Calculated properties

Calculations on MgMnO6Sc2 (space group R-3, no. 148) with r2SCAN+rVV10 (remark: doubtful: it includes the strain energy of another functional's geometry) yield a formation energy per atom of -3.14 eV atom⁻¹.

With r2SCAN meta-GGA, we obtain for CF2LuSc (space group C2/m, no. 12) a formation energy per atom of -2.71 eV atom⁻¹.

Calculations on a sheet of AgCoCl3 (space group Cmc21) (1 layer) with rVV10 (remark: not the ground state) yield a formation energy per atom of -0.65 eV atom⁻¹.

With r2SCAN meta-GGA, we obtain for Ba2Ge6NiPt (space group Amm2, no. 38) a formation energy per atom of -0.57 eV atom⁻¹.

With DFT-LDA, we obtain for Co2PdPtSi2 (space group P4mm, no. 99) (remark: doubtful: it includes the strain energy of another functional's geometry) a formation energy per atom of -0.61 eV atom⁻¹.

With N12, we obtain for ordered Ca2Al1.5Ga0.5O5 (space group Cm, no. 8) (remark: doubtful: it includes the strain energy of another functional's geometry) a formation energy per atom of -2.85 eV atom⁻¹.

With BEEF-vdW, we obtain for Nb4Ni9Ti2 (space group Cm, no. 8) (remark: doubtful: it includes the strain energy of another functional's geometry) a formation energy per atom of -0.18 eV atom⁻¹.

With RPA@r2SCAN, we obtain for Na2SSeSr (space group C2/m, no. 12) (remark: doubtful: it includes the strain energy of another functional's geometry) a formation energy per atom of -1.76 eV atom⁻¹.

With r2SCAN meta-GGA, we obtain for O6RuTeTl (space group P312, no. 149) (remark: doubtful: it includes the strain energy of another functional's geometry) a formation energy per atom of -1.05 eV atom⁻¹.

Calculations on Cu3Ge (space group P63/mmc, no. 194) with DFT (PBEsol) yield a formation energy per atom of -0.03 eV atom⁻¹.

Calculations on ordered Mg0.5Zn0.5O (space group P4/nmm, no. 129) with DFT (PBEsol) yield a formation energy per atom of -2.07 eV atom⁻¹.

Calculations on Cl6Na3Y (space group R-3, no. 148) with r2SCAN meta-GGA yield a formation energy per atom of -2.31 eV atom⁻¹.

Calculations on Co2Ge (space group Pnma, no. 62) with SOGGA (remark: doubtful: it includes the strain energy of another functional's geometry) yield a formation energy per atom of -0.26 eV atom⁻¹.

With r2SCAN meta-GGA, we obtain for Cu2Hf4LaN8Y (space group Amm2, no. 38) a formation energy per atom of -1.52 eV atom⁻¹.

Calculations on ZrSnSe4 (space group Cmc21) with rVV10 yield a formation energy per atom of -0.79 eV atom⁻¹.

With r2SCAN meta-GGA, we obtain for MnS5SeTi2 (space group Cm, no. 8) (remark: doubtful: it includes the strain energy of another functional's geometry) a formation energy per atom of -1.25 eV atom⁻¹.

With TM, we obtain for Cu3Au-type InPt3 (remark: doubtful: it includes the strain energy of another functional's geometry) a formation energy per atom of -0.41 eV atom⁻¹.

Calculations on HfCl4 (space group P2/c) with PET-OMat-S+D3(BJ) (machine-learned potential) yield a formation energy per atom of -2.14 eV atom⁻¹. Measurements on it find a formation enthalpy of -239 kcal/mol.

With rVV10, we obtain for PtSe4V (space group C2/m, no. 12) a formation energy per atom of -0.44 eV atom⁻¹.

Calculations on Cs2I5Tl3 (space group C2/m, no. 12) with optB88-vdW (remark: doubtful: it includes the strain energy of another functional's geometry) yield a formation energy per atom of -1.41 eV atom⁻¹.

With rev-vdW-DF2, we obtain for Sc5Co4Ga (space group P4/mmm) (remark: doubtful: it includes the strain energy of another functional's geometry) a formation energy per atom of -0.45 eV atom⁻¹.

With HSE06 hybrid DFT, we obtain for Co3Fe2Ge (space group P-3m1, no. 164) (remark: doubtful: it includes the strain energy of another functional's geometry) a formation energy per atom of -0.37 eV atom⁻¹.

Calculations on AlGaSe4Zn (space group Imma, no. 74) with HSE06 hybrid DFT yield a formation energy per atom of -0.80 eV atom⁻¹.

Calculations on ordered Zn0.25Cd0.25Hg0.5Te (space group P-42m, no. 111) with DFT-LDA (remark: doubtful: it includes the strain energy of another functional's geometry) yield a formation energy per atom of -0.23 eV atom⁻¹.